First-principles data

germanium-doped tetragonal-phase Hf₀.₇₅Zr₀.₂₅O₂ (P42/nmc), doping level 6.25% of cation sites, cell and ions relaxed to zero stress, single Hf₂₃Zr₇Ge₂O₆₄ SQS cell
functional: DFT (PBEsol)
remark: the same calculation in r2SCAN+rVV10 missed its lab check; the tetragonal cell is distorted, and is tetragonal only on average; the cell is held, and may deform if free
ε_r^S (static, mean): 47.2
lowest principal low-frequency permittivity at constant strain, electronic plus ionic: 20.1
intermediate principal low-frequency dielectric constant at constant strain, ionic plus electronic: 52.1
highest principal static relative permittivity at constant strain: 69.4

perovskite CaTiO3 with 1 Ga for Ti and 1 Ta for Ti in 8 formula units, lowest arrangement found, stress-free, space group P1, pseudocubic axes a ≤ b ≤ c, single domain at 0 K and fixed strain
functional: r2SCAN+rVV10 with PBEsol's Born charges and ε∞
remark: this method missed its lab check; functionals disagree over twofold along one direction; the cell is polar, so this may be a frozen ferroelectric's response; r2SCAN+rVV10 overestimates undoped CaTiO3's permittivity
isotropic average of the static dielectric tensor: 186
static dielectric constant along a: 112
static κ along the b axis: 359
static ε_r along c: 88.5